Calculated properties

Task: estimate the PET-MAD-S 1.6+D3(BJ) (machine-learned potential) result for MgBiSbF8 (space group Cm, #8).
Answer: frequency of the lowest Γ-point optical mode (negative values denote imaginary frequencies) 89.52 cm-1

Task: estimate the HSE06 result for BSi2As (space group I-42d) (at 3 GPa).
Answer: frequency of the lowest Γ-point optical mode (negative values denote imaginary frequencies) 155.6 cm-1